La₄Si₂O₇S₃ (I4₁/amd)
functional: r2SCAN meta-GGA
formation energy: -3.22 eV/atom

iron diboride (Pmmn)
functional: DFT (PBEsol)
bulk modulus: 295 GPa

NbMo2Tc3 (P-3m1), (01-14) surface
functional: r2SCAN+rVV10
work function: 4.24 eV

fergusonite LaNbO4 (C2/c)
functional: r2SCAN meta-GGA
formation energy: -3.42 eV/atom

Sr3Ti3O8 (Cmmm), double counting: following, bands: r2scan, kelvin: 600, wavelength: 633
functional: r2SCAN+DMFT at 600 K with no U on the anions
paramagnet's gap in DMFT's optics: 0.0 eV
reflectance at 633 nm by DMFT: 9 %
absorption coefficient at 633 nm by DMFT: 4.3 per μm
weight of the conductivity under 0.5 eV by DMFT, as a share of the bands': 84 %
solar absorptance of a metal's flat surface by DMFT: 76 %
daylight transmittance of a 10 nm film by DMFT: 93 %

Li6BaBi2Te (R3m), temperature: 300
functional: derived from AMSET without the carriers' screening of phonons (r2SCAN's bands fitted to HSE06's, with spin-orbit coupling), and from the phonons' Boltzmann equation (r2SCAN+rVV10)
peak figure of merit with electrons at 600 K for the lattice scaled from 300 K: 0.7

PuWO6 (R-3)
functional: r2SCAN+U
formation energy: -2.33 eV/atom

GeSi₈ (P2₁/m), temperature: 300
functional: self-consistent phonons (a learned potential corrected by r2SCAN, on DFT's structure as the potential relaxed it when warm)
lowest static frequency in the superlattice at 300 K by SCPH in a potential corrected to r2SCAN: 44 cm⁻¹
static frequency of the softest mode that doubles the cell at 300 K by SCPH in a potential corrected to r2SCAN: 44 cm⁻¹
static frequency of the lowest optical mode at Γ at 300 K by SCPH in a potential corrected to r2SCAN: 66 cm⁻¹
static frequency of the lowest optical mode at Γ, if it's polar, at 300 K by SCPH in a potential corrected to r2SCAN: 66 cm⁻¹
anharmonicity σ at 300 K by SCPH in a potential corrected to r2SCAN: 0.16
volume at 300 K by SCPH in a potential corrected to r2SCAN: 21.05 Å³ per atom

V₂ThCaO₈ (I4̄), temperature: 300
functional: r2SCAN+U
lattice thermal conductivity along c at 300 K by the Boltzmann equation in r2SCAN+U: 3.40 W/(m K)

BiGeSbO5 (Cc)
functional: HSE06 hybrid DFT
theoretical least direct gap: 4.02 eV

NbTiO₃N (P1)
functional: r2SCAN meta-GGA
formation energy: -2.60 eV/atom

Ti₃Cu₄O₈ (R3̄m)
functional: r2SCAN+U
formation energy: -2.11 eV/atom